Simulation summary

Formula, Space group, Functional, Remark, Hole mass (harmonic mean over directions) [m_e]
Ga2InScO6, "Cm, monoclinic", PBE, doubtful, 0.997